Calculated properties

optB88-vdW//r2SCAN+rVV10 predicts that the reaction Hf(NEtMe)4 → Hf(NEtMe)3* + NEtMe* (Hf(NEtMe)4 = tetrakis(ethylmethylamido)hafnium) on 0.50 ML O/W(110) in the (2×1) phase (3-fold hollow sites) (lateral cell area: 1.13 nm²) (remark: not checked against measurements) has a reaction energy (from the separated reactants to the adsorbed products) of -3.19 eV.
rev-vdW-DF2 gives the reaction acac* + N2H4* → Hacac* + NH2NH* on Mo(111) (Hacac: acetylacetone (enol), acac: acetylacetonate) (remark: not checked against measurements) a reaction energy (each species adsorbed separately) of -0.06 eV.
RPBE//rev-vdW-DF2 gives the elementary step Al(C2H5)3Cl* + RhCl2* → Al(C2H5)2Cl* + Rh(C2H5)Cl2* on Al/Rh-terminated RhAl(110) (remark: this method puts whole depositions too far uphill) a reaction energy (each species adsorbed separately) of -0.57 eV.
optB88-vdW//rev-vdW-DF2 predicts that the decomposition of adsorbed Si(CH<sub>3</sub>)(OC(CH<sub>3</sub>)(CHC(CH<sub>3</sub>)(O))) to adsorbed SiOC(CH<sub>3</sub>)(CHC(CH<sub>3</sub>)(O)) and adsorbed CH<sub>3</sub> on Ir(111) (remark: not checked against measurements) has a reaction energy (each species adsorbed separately) of 0.72 eV.
optB88-vdW//rev-vdW-DF2 predicts that the reaction Ti(N(CH3)2)2(Cp)* → Ti(N(CH3)2)2* + (Cp)* on Al-terminated Al3Ti(110) (remark: this method puts whole depositions too far uphill) has a reaction energy (each species adsorbed separately) of 0.51 eV.
rev-vdW-DF2 gives the decomposition of SiHF<sub>3</sub>* into SiHF<sub>2</sub>* and F* over Si/Ti-terminated TiSi<sub>2</sub>(131) in the C54 phase (lattice constants ordered a < b < c) (remark: not checked against measurements) a reaction energy (each species adsorbed separately) of -0.79 eV.
r2SCAN+rVV10//rev-vdW-DF2 gives the reaction CH3O* → CH3* + O* on Sc/Si-terminated ScSi(010) (axes c < a < b) (remark: not checked against measurements; the program warned about an electronic state) a reaction energy (each species adsorbed separately) of -0.78 eV.
r2SCAN+rVV10 predicts that the etch step *OH + *OH → *O + H2O(g) (H2O forming from OH and a neighbouring OH; once the site has reacted with 2 HBr) on adsorbate-free m-ZrO<sub>2</sub>(-111) (lateral cell area of 1.33 nm²) (remark: not checked against measurements; the initial surface may have a lower form) has a reaction energy (to the separated products) of 2.58 eV and a reaction energy (to the adsorbed products, before desorption) of 0.77 eV.
PBE0-D3(BJ) on r2SCAN+rVV10 geometries predicts that the reaction Ta-N + HF → Ta-F + H-N of one molecule with one Ta-N bond in amorphous-phase Ta<sub>3</sub>N<sub>5</sub> (one bond chosen as representative, 2.07 Å long, coordination 5 N at the attacked Ta and 3 Ta at the leaving N, angles to the bond at that N 103° and 121°) (remark: the same calculation in r2SCAN+rVV10 missed its lab check on reaction energies; a learned potential made the glass; other bonds change too; the search is unsure in glasses with a metal; the molecule splits at another bond first; the attacked bond doesn't fully break) has a reaction energy (from the free gas and the empty glass, negative if favourable) of -0.49 eV.
ωB97M-V//r2SCAN+rVV10 gives the etch step (*Si)SiF3 → *SiF + SiF2(g) (SiF2 leaving) on Si(111), with one H on each top Si atom (1.15 nm² cell) (remark: r2SCAN+rVV10 missed its lab check on desorption) a reaction energy (to the separated products) of 2.03 eV and a desorption energy of the gaseous product of 0.27 eV.
optB88-vdW//rev-vdW-DF2 gives the reaction AlClI2* → AlI2* + Cl* on Al/Co-terminated CoAl(110) (remark: this method puts whole depositions too far uphill; an adsorbate has partly split; a bond is so stretched that an adsorbate may be little more than its pieces) a reaction energy (each species adsorbed separately) of 0.17 eV.
optB88-vdW//rev-vdW-DF2 predicts that the reaction Hdmap* → dmap* + H* on Al/Ni-terminated NiAl(110) (Hdmap: 1-dimethylamino-2-propanol, dmap: 1-dimethylamino-2-propoxide) (remark: not checked against measurements) has a reaction energy (each species adsorbed separately) of -0.78 eV.
rev-vdW-DF2 gives the CH<sub>3</sub>CH(CH<sub>2</sub>)NC + O → CH<sub>3</sub>C(CH<sub>2</sub>)NC + OH reaction with all species adsorbed on Ni(111) (remark: not checked against measurements) a reaction energy (each species adsorbed separately) of -0.08 eV.
optB88-vdW//r2SCAN+rVV10 predicts that the reaction O-H* + Ru(PhEt)(Et-chd) → O-Ru(Et-chd)(PhEt·H)* (Ru(PhEt)(Et-chd) = (1-ethyl-1,4-cyclohexadiene)(ethylbenzene)ruthenium) on amorphous SiO<sub>2</sub> surface with an OH density of 4.1 nm⁻² (lateral cell area: 1.45 nm²) (remark: not checked against measurements; one patch of a glass that a learned potential made; the slab has a lower form) has a reaction energy (from the separated reactants to the adsorbed products) of -1.27 eV.
rev-vdW-DF2 predicts that the surface reaction RuCl2(CO)3(ads) + SiI3(ads) → RuCl(CO)3(ads) + SiClI3(ads) on the Ru/Si-terminated (110) surface of CsCl-type RuSi (remark: this method puts whole depositions too far uphill) has a reaction energy (each species adsorbed separately) of 1.07 eV.
r2SCAN+rVV10 gives the reaction O-H* + Ru(acac)3 → O-Ru(acac)2* + Hacac (Ru(acac)3 = tris(acetylacetonato)ruthenium) on OH- and NH-terminated β-Si<sub>3</sub>N<sub>4</sub>(0001) (6.0 OH/nm², 6.0 NH/nm²) (lateral cell area: 1.50 nm²) (remark: not checked against measurements; the slab has a lower form) a reaction energy (from the separated reactants to the adsorbed products) of -0.86 eV, a reaction energy (from the separated reactants to the separated products) of 0.54 eV and a desorption energy of the gaseous product of 1.40 eV.
optB88-vdW//rev-vdW-DF2 gives the reaction Ru(C2H5)Cp(CO)2* + H* → RuCp(CO)2* + C2H6* on Ru(10-15) (remark: this method puts whole depositions too far uphill) a reaction energy (each species adsorbed separately) of -1.37 eV.
optB88-vdW//r2SCAN+rVV10 gives the reaction Ta(NMe2)5 → C10H29N5Ta* + H* (by C-H scission; Ta(NMe2)5 = pentakis(dimethylamido)tantalum) at a full inhibitor layer of acetic acid (bound by AcOH → C2H3O2* + ½ H2; 6.7 per nm²) on Cu(111) (clean surface) (lateral cell area: 1.48 nm²) (remark: not checked against measurements; a product has no bond to the surface, and might desorb; the inhibitors move aside, over an unknown barrier) a reaction energy (from the separated reactants to the adsorbed products) of 1.10 eV.
rev-vdW-DF2 predicts that I atom transfer from adsorbed NbI<sub>2</sub> to the Si-terminated NbSi<sub>2</sub>(10-12) surface, leaving NbI* (remark: this method puts whole depositions too far uphill; the surface itself rearranges) has a reaction energy (each species adsorbed separately) of 0.16 eV.
r2SCAN+rVV10 predicts that the reaction Ge2H6(g) → GeH3* + GeH3* (dissociative adsorption) at the two atoms of one dimer (bare Si and bare Si) on otherwise H-covered Si0.25Ge0.75(001)-2×1 (2.51 nm² cell) (remark: not checked against measurements; one random arrangement of the alloy; other bonds change too; the product isn't quite the equation's) has a reaction energy (from the separated reactants to the product) of -1.29 eV.
optB88-vdW//rev-vdW-DF2 gives the CHCCHCHC* fragmentation step giving CCHCHC* + CH* on an Co(0001) slab (remark: not checked against measurements) a reaction energy (each species adsorbed separately) of 0.42 eV.
optB88-vdW//rev-vdW-DF2 predicts that cyclo[CH(SiI)CHCHCHCH]* → cyclo[CH(Si)CHCHCHCH]* + I* on Si-terminated IrSi(011) (b < a < c) (remark: not checked against measurements) has a reaction energy (each species adsorbed separately) of 0.01 eV.
optB88-vdW//rev-vdW-DF2 gives Al(CH<sub>3</sub>CH(CH<sub>2</sub>)CH<sub>3</sub>)2* + ScI<sub>3</sub>* → Al(CH<sub>3</sub>CH(CH<sub>2</sub>)CH<sub>3</sub>)2I* + ScI<sub>2</sub>* on the Al/Sc-terminated Al<sub>3</sub>Sc(111) surface (remark: this method puts whole depositions too far uphill; an adsorbate has partly split) a reaction energy (each species adsorbed separately) of 0.89 eV.
rev-vdW-DF2 on r2SCAN+rVV10 geometries gives the reaction Hf-O + HCl → Hf-Cl + H-O of one molecule with one Hf-O bond in amorphous-phase HfSiO<sub>4</sub> (minimum from a search over such bonds) (remark: the same calculation in r2SCAN+rVV10 missed its lab check on reaction energies; a learned potential made the glass; the search is unsure in glasses with a metal; the attacked bond doesn't fully break) a reaction energy (from the free gas and the empty glass, negative if favourable) of -1.14 eV.
r2SCAN+rVV10//rev-vdW-DF2 predicts that Mo(NH<sub>2</sub>)I<sub>4</sub>* dissociation to Mo(NH<sub>2</sub>)I<sub>3</sub>* and I* on the Mo/N termination of β-Mo<sub>2</sub>N(001) (remark: this method puts whole depositions too far uphill; the program warned about an electronic state; close to its periodic image, so may depend on the cell's size) has a reaction energy (each species adsorbed separately) of -1.42 eV.
optB88-vdW//rev-vdW-DF2 gives CHCHC* → CHC* + CH* on Rh(111) precovered with 4.0 I atoms/nm² (simulation cell of 1.01 nm² in the surface plane) (remark: not checked against measurements) a reaction energy (each species adsorbed separately) of 0.34 eV.
optB88-vdW//rev-vdW-DF2 predicts that the reaction Ta(N(CH3)2)2(NH2)* → Ta(N(CH3)2)(NH2)* + N(CH3)2* on N-terminated ε-TaN(10-11) (remark: this method puts whole depositions too far uphill) has a reaction energy (each species adsorbed separately) of -0.34 eV.
optB88-vdW//rev-vdW-DF2 predicts that the MoSi<sub>2</sub>(10-11) surface reaction SiHF<sub>2</sub>* → SiHF* + F* (hexagonal crystal structure, Si-terminated slab) (remark: not checked against measurements; the surface itself rearranges; a pose with a barely broken bond is lower) has a reaction energy (each species adsorbed separately) of -0.20 eV.
r2SCAN+rVV10 gives the reaction AcOH → C2H3O2* + H* (by C-H scission; AcOH = acetic acid) on bare Pt(111) (1.07 nm² cell) (remark: not checked against measurements; its electronic state is in doubt) a reaction energy (from the separated reactants to the adsorbed products, with the surface annealed) of -0.94 eV.
rev-vdW-DF2//r2SCAN+rVV10 gives the reaction H* + H* → H2(g) (recombinative desorption) at two neighbouring top atoms (Al-H and Ga-H) on H-covered GaN(0001) surface (θ_H = 0.75 ML, cell area 1.05 nm²) (remark: not checked against measurements) a reaction energy (to the separated products) of 1.98 eV, a reaction energy (to the adsorbed products, before desorption) of 1.75 eV and a desorption energy of the gaseous product of 0.22 eV.
r2SCAN+rVV10//rev-vdW-DF2 gives F atom transfer from adsorbed AlFI<sub>2</sub> to the Al-terminated Al<sub>3</sub>Ta(110) surface, leaving AlI<sub>2</sub>* (remark: this method puts whole depositions too far uphill) a reaction energy (each species adsorbed separately) of 0.76 eV.
RPBE//rev-vdW-DF2 predicts that H atom transfer from adsorbed CH<sub>3</sub>CH to the Si-terminated NiSi<sub>2</sub>(111) surface, leaving CH<sub>2</sub>CH* (remark: not checked against measurements) has a reaction energy (each species adsorbed separately) of -0.16 eV.